DFT results

When Fe3Co3PtNi5 [Pm] (-1.2% uniaxial strain along [001]) is calculated with DFT-PBEsol, the maximum distance from Co to its first-shell neighbors is 2.614 Å and the average strain perpendicular to the loading direction is 0.424 %.
When FeCo3Ni [Cm] (-1.5% biaxial strain in the (001) plane) is calculated with DFT-PBEsol, the maximum distance from Co to its first-shell neighbors is 2.503 Å and the strain along the (001) plane normal is 1.563 %.
We ran DFT (r2SCAN) on CoNi2Si6 [Immm] (-1% uniaxial strain along [010]) and found that its maximum distance from Co to its first-shell neighbors is 2.303 Å and its average strain perpendicular to the loading direction is 0.388 %.
We ran DFT-PBE on LiCoPO4 [Pnma] (+3% uniaxial strain along [010]) and found that its maximum distance from Co to its first-shell neighbors is 2.321 Å and its average strain perpendicular to the loading direction is -0.739 %.
When RhCo11 [Pmm2] (at 10 GPa) is calculated with DFT-PBEsol, the maximum distance from Co to its first-shell neighbors is 2.492 Å and the volume change is -3.780 %.
We ran DFT-PBE on Fe2Co3Pt [Cmmm] (-3% biaxial strain in the (001) plane) and found that its maximum distance from Co to its first-shell neighbors is 3.030 Å and its strain along the (001) plane normal is 6.487 %.
When Mn2CoNi [P2/m] (+2.4% biaxial strain in the (001) plane) is calculated with DFT-PBEsol, the maximum distance from Co to its first-shell neighbors is 2.481 Å and the strain along the (001) plane normal is -1.153 %.
We ran DFT-PBE on MnFe2CoNi8 [Pmm2] (+2.4% uniaxial strain along [010]) and found that its maximum distance from Co to its first-shell neighbors is 2.577 Å and its average strain perpendicular to the loading direction is -0.775 %.
We ran DFT-PBEsol on Ru3Co [Imm2] (-3% uniaxial strain along [010]) and found that its maximum distance from Co to its first-shell neighbors is 2.703 Å and its average strain perpendicular to the loading direction is 0.857 %.
When Fe6Co5Ni [Pmmm] is calculated with DFT-PBE, the maximum distance from Co to its first-shell neighbors is 2.470 Å.
We ran DFT-PBE on Mn3CoNi4 [Cmmm] (-1.6% biaxial strain in the (001) plane) and found that its maximum distance from Co to its first-shell neighbors is 2.701 Å and its strain along the (001) plane normal is 1.518 %.
We ran DFT-PBE on RuIrCo2 [C2/m] (-0.8% uniaxial strain along [010]) and found that its maximum distance from Co to its first-shell neighbors is 2.673 Å and its average strain perpendicular to the loading direction is 0.195 %.
We ran DFT-PBEsol on MnCoPdNi [Pmmm] (+1% biaxial strain in the (001) plane) and found that its maximum distance from Co to its first-shell neighbors is 2.578 Å and its strain along the (001) plane normal is -0.972 %.
When SrCo2O3 [Cmmm] (-1.6% biaxial strain in the (010) plane) is calculated with DFT-PBE, the maximum distance from Co to its first-shell neighbors is 1.893 Å and the strain along the (010) plane normal is 1.140 %.
When CoPdNi2 [C2/m] (+1% uniaxial strain along [100]) is calculated with DFT-PBE, the maximum distance from Co to its first-shell neighbors is 2.599 Å and the average strain perpendicular to the loading direction is -0.274 %.
We ran DFT-PBE on CoPt2NiSi4 [Pm] (+1% biaxial strain in the (001) plane) and found that its maximum distance from Co to its first-shell neighbors is 2.835 Å and its strain along the (001) plane normal is -0.865 %.
When Mo2Ru3Co [Cm] (+0.8% uniaxial strain along [010]) is calculated with DFT-PBE, the maximum distance from Co to its first-shell neighbors is 2.766 Å and the average strain perpendicular to the loading direction is -0.237 %.
When CoRuNi2Ge4 [Pm] (+1.2% uniaxial strain along [010]) is calculated with DFT-PBEsol, the maximum distance from Co to its first-shell neighbors is 2.553 Å and the average strain perpendicular to the loading direction is -0.425 %.
When Ru3RhCo2Al6 [Cm] (-3.6% biaxial strain in the (001) plane) is calculated with DFT-PBEsol, the maximum distance from Co to its first-shell neighbors is 2.543 Å and the strain along the (001) plane normal is 2.383 %.
When FeCoNi [Imm2] (-2% uniaxial strain along [100]) is calculated with DFT-PBEsol, the maximum distance from Co to its first-shell neighbors is 2.495 Å and the average strain perpendicular to the loading direction is 0.594 %.
When MnCoB2 [Pmn2_1] (+0.5% uniaxial strain along [100]) is calculated with DFT-PBEsol, the maximum distance from Co to its first-shell neighbors is 2.121 Å and the average strain perpendicular to the loading direction is -0.163 %.
When Co3NiSi8 [C2/m] (+2.4% biaxial strain in the (100) plane) is calculated with DFT-PBE, the maximum distance from Co to its first-shell neighbors is 2.362 Å and the strain along the (100) plane normal is -1.665 %.
We ran DFT-PBEsol on Sc3CoC4 [Immm] (+1.5% biaxial strain in the (001) plane) and found that its maximum distance from Co to its first-shell neighbors is 2.042 Å and its strain along the (001) plane normal is -0.831 %.
When CoCuSb6 [Pmn2_1] (+3% uniaxial strain along [010]) is calculated with PBE+D3(BJ), the maximum distance from Co to its first-shell neighbors is 2.694 Å and the average strain perpendicular to the loading direction is -1.359 %.
We ran DFT-PBE on PtCoSi2 [Pmc21] (-2.4% uniaxial strain along [100]) and found that its maximum distance from Co to its first-shell neighbors is 2.860 Å and its average strain perpendicular to the loading direction is 0.886 %.
We ran DFT-PBEsol on CoNi2CuAl4 [Pmmm] and found that its maximum distance from Co to its first-shell neighbors is 2.475 Å.
We ran DFT-PBE on Mn3Fe9Co4 [Pmmm] (-0.75% uniaxial strain along [001]) and found that its maximum distance from Co to its first-shell neighbors is 2.459 Å and its average strain perpendicular to the loading direction is 0.275 %.
We ran DFT (r2SCAN) on Ti2NbCo8Cu [Pmm2] (-2% biaxial strain in the (001) plane) and found that its maximum distance from Co to its first-shell neighbors is 2.785 Å and its strain along the (001) plane normal is 2.026 %.
When FeCo2 [P-6m2] (+2.4% biaxial strain in the (0001) plane, other dimensions held) is calculated with DFT-PBEsol (remark: doubtful), the maximum distance from Co to its first-shell neighbors is 2.501 Å.
We ran rVV10 on CoPbH3 [Cmcm] and found that its maximum distance from Co to its first-shell neighbors is 1.652 Å.
When CoPtNi2Si4 [P2_1/m] (+0.8% biaxial strain in the (001) plane) is calculated with DFT-PBE, the maximum distance from Co to its first-shell neighbors is 2.821 Å and the strain along the (001) plane normal is -0.704 %.
We ran DFT-PBE on CoNiSn2 [Pmm2] and found that its maximum distance from Co to its first-shell neighbors is 3.051 Å.